compound  case  method  remark  result
a free-standing (101) film of 8 cation layers cut from polar orthorhombic (Pca21) ZrO2  polar axis c, with 1 × (O replaced by N on the positive face and O replaced by F on the negative face) per 37 Å² cell  r²SCAN+rVV10  not checked against measurements  bond length averaged over cation layer 1 counting inward from the face toward which the polarization points 2.084 angstrom; bond length averaged over cation layer 2 counting inward from the face toward which the polarization points 2.144 angstrom; bond length averaged over cation layer 3 counting inward from the face toward which the polarization points 2.152 angstrom; bond length averaged over cation layer 4 counting inward from the face toward which the polarization points 2.144 angstrom; bond length averaged over cation layer 5 counting inward from the face toward which the polarization points 2.143 angstrom; bond length averaged over cation layer 6 counting inward from the face toward which the polarization points 2.146 angstrom
t-HfO₂ (001) slab in vacuum (P42/nmc, 3 cation layers)  indexed with a = 3.6 Å, b = 3.6 Å, c = 5.2 Å, no adsorbates, symmetry imposed  r²SCAN+rVV10  not checked against measurements; keeps its phase only while its symmetry is held  average nearest-neighbour bond length in cation plane 1 counted inwards from the surface (mean of upper and lower faces) 2.032 angstrom; average nearest-neighbour bond length in cation plane 2 counted inwards from the surface (mean of upper and lower faces) 2.068 angstrom